DFT results

- ZnCu4Ca [F-43m]: r²SCAN L* value 83, CIELAB red-green coordinate a* -1, b* coordinate in CIELAB colour space 6, C* value in CIELAB color space 6
- Y6AsN2S2 [C2/m]: r²SCAN average volume per atom 20.4 Å³/atom
- CuBiSrOSe2 [P2_1/m]: r²SCAN elastic shear modulus 24.8 GPa, elastic modulus 64.0 GPa, negative ratio of transverse to axial strain 0.29, ρ 6.74 g cm⁻³, bulk modulus 50.4 GPa, universal anisotropy factor AU 0.48
- NdPdSn [Pnma]: r²SCAN abs. cross section per particle volume (small sphere in water, 400–700 nm) 17 μm²/μm³, abs. cross section per particle volume (small sphere in water, 700–1350 nm) 7.6 μm²/μm³